Calculated properties

crystal; symmetry; system; method; remark; result
ScY3Mg2; P4/mmm; -; DFT-PBEsol; -; "C33 45.22 GPa; C44 39.48 GPa; Poisson's ratio ν_H in the Hill approximation 0.295; isotropic aggregate V_P 4.375 km/s; polycrystalline transverse sound velocity 2.358 km/s; Debye temperature (elastic) 261.4 K"
scandium(III) sulfide (Sc2S3); Fddd; substitutional platinum on the scandium site (Pt_Sc) (site 1 of 2), 1 in every 16 substituted; DFT (LDA); doubtful: the result may owe much to the strain of another method's geometry; "net spin magnetic moment per cell 0.929 μ_B; largest on-site spin moment 0.315 μ_B"